DFT results

r²SCAN+rVV10 predicts that a loss peak (mostly the O-H stretch of hydrogen-bonded OH bonded to Al and In) in the infrared difference spectrum (after less before, reacting groups only, field normal to the surface, 20 cm-1 line width) of the step O-H* + O-AlCl2* → (O)2AlCl* + HCl (earlier: AlCl3 monomer binds at O-H and loses Cl as HCl) on amorphous InGaZnO4 slab bearing 6.9 OH per square nanometer of surface (supercell cross-section 1.2 nm²) (remark: not checked against measurements; one small patch, and a learned potential made the glass; other bonds also changed, which the equation doesn't show; the product may have lower forms) has an IR band strength lost per cell, taken as that of one line with the same peak amplitude of 210 km/mol.
r²SCAN+rVV10 gives a loss peak (mostly the O-H stretch of OH bonded to Hf and Si) in the infrared difference spectrum (after less before, reacting groups only, field normal to the surface, 20 cm-1 line width) of the step Hf-O-H* + InMe3 → Hf-O-InMe2* + CH4 (earlier: HfCl4 binds at O-H and loses Cl as HCl, then H2O replaces the grafted group's Cl with OH, releasing HCl (three times)) on α-cristobalite SiO2(101) slab bearing 4.9 single silanols (≡Si-OH) per square nanometer of surface (supercell cross-section 1.6 nm²) (remark: not checked against measurements; the product may have lower forms) an IR band strength lost per cell, taken as that of one line with the same peak amplitude of 14 km/mol.